FrKAgAuTe2 (P-3m1), 2 + 2 superlattice; DFT-PBEsol; E_f -0.60 eV atom⁻¹
hexagonal AlCu5 (P-62m); DFT-PBEsol; E_f -0.14 eV atom⁻¹
rhombohedral Al2Ti2PtRh2 (R3m), superlattice period 1 + 1; PET-OMat-S (machine-learned potential); E_f -0.88 eV atom⁻¹
LaTaO4 (P2/c); SevenNet-0 (machine-learned potential); E_f -3.30 eV atom⁻¹
hexagonal MoCrAs4 (P-6m2), superlattice period 1 + 1; MACE-MPA-0 (machine-learned potential) (remark: doubtful: it relaxed to a cell whose proportions differ from the given one's by over 8%); E_f -0.08 eV atom⁻¹
tetragonal InMg2Pt3 (P4/mmm); rev-vdW-DF2 (remark: doubtful: it includes the strain energy of another functional's geometry); E_f -0.70 eV atom⁻¹
orthorhombic Nb3Si (Pmmn); TPSS; E_f -0.24 eV atom⁻¹
Mn2AlGa (P4/mmm); rVV10; E_f -0.17 eV atom⁻¹
Ru2BC (P-6m2), 4 + 4 superlattice; DFT-PBEsol; E_f 0.07 eV atom⁻¹
Nb3S (Pm-3n); AM05; E_f -0.27 eV atom⁻¹
monoclinic CoCr3NbTa (P2/c), superlattice period 2 + 2; DFT (r2SCAN) (remark: doubtful: it includes the strain energy of another functional's geometry); E_f 0.07 eV atom⁻¹
CsAuSe2 (P4/mbm); DFT (r2SCAN); E_f -0.73 eV atom⁻¹
tetragonal InTlTi6N2 (P4/mmm), superlattice period 2 + 2; DFT (r2SCAN); E_f -0.93 eV atom⁻¹
monoclinic tantalum diarsenide (C2/m); LAK; E_f -0.42 eV atom⁻¹
monoclinic Co8RhIr (P2_1/m), superlattice period 2 + 2; DFT (r2SCAN) (remark: doubtful: it includes the strain energy of another functional's geometry); E_f 0.03 eV atom⁻¹
trigonal AlGa2Ni2 (P-3m1); DFT-PBEsol; E_f -0.52 eV atom⁻¹